Calculated properties

Task: estimate the r²SCAN+rVV10 result for PdZrSe2 (P21/c).
Answer: m$_e$*[001] 0.63 mₑ, electron effective mass along [010] 1.1 mₑ and effective electron mass along a* 13 mₑ

Q: What does r2SCAN give for CaFe2O4-type BaGd$_2$O$_4$?
A: The electron effective mass along [010] is 0.44 mₑ, the m$_e$*[001] is 1.0 mₑ and the electron effective mass along a is 1.2 mₑ.

Task: estimate the r²SCAN+rVV10 result for AgBeCl$_3$ (P2$_1$/c).
Answer: conduction-band effective mass at 11° from the a axis 0.42 mₑ, electron effective mass along [010] 0.48 mₑ and electron effective mass in a direction tilted 11 degrees from the perpendicular to the ab plane 0.62 mₑ

Q: What does r2SCAN give for CdIn$_2$F$_8$ (C2/m)?
A: The m$_e$* (6° from [10$\bar{1}$]) is 0.42 mₑ, the electron effective mass along [010] is 0.47 mₑ and the electron effective mass in a direction tilted 22 degrees from the perpendicular to the ab plane is 0.49 mₑ.

Q: What does r2SCAN give for Na$_4$NpS$_5$ (I4/m)?
A: The electron mass m* in the basal (ab) plane is 12 mₑ and the m$_e$*[001] is 1.4 mₑ.

Q: What does r²SCAN+rVV10 give for Na$_2$U$_3$S$_8$ (C2/m)?
A: The electron effective mass along [010] is 0.21 mₑ and the electron m* at 5° relative to the c axis is 14 mₑ.

Task: estimate the r2SCAN result for Cs$_3$Hg$_2$F$_9$ (P$\bar{3}$m1).
Answer: electron mass m* in the basal (ab) plane 1.5 mₑ and m$_e$*[001] 19 mₑ

Task: estimate the r²SCAN+rVV10 result for RbBaYCl6 (P-31c).
Answer: electron mass m* in the basal (ab) plane 3.1 mₑ and m$_e$*[001] 7.5 mₑ

Q: What does r²SCAN+rVV10 give for PdTeIBr (P$\bar{1}$)?
A: The m$_e$* (6° from [11$\bar{1}$]) is 0.27 mₑ, the m$_e$* (19° from [1$\bar{1}$0]) is 0.60 mₑ and the m$_e$* (26° from [101]) is 1.1 mₑ.

Q: What does r2SCAN give for LaCdB5O10 (P21/c)?
A: The electron effective mass along [010] is 4.5 mₑ, the electron m* at 13° relative to the c axis is 5.4 mₑ and the electron effective mass at 13° from the normal to the bc plane is 12 mₑ.

Q: What does r²SCAN+rVV10 give for K$_2$PtAs$_2$Se$_6$ (P$\bar{3}$)?
A: The electron mass m* in the basal (ab) plane is 0.77 mₑ and the m$_e$*[001] is 4.4 mₑ.

Q: What does r2SCAN give for Na$_2$PdO$_2$ (Immm)?
A: The electron effective mass along a is 0.58 mₑ, the m$_e$*[001] is 1.3 mₑ and the electron effective mass along [010] is 3.3 mₑ.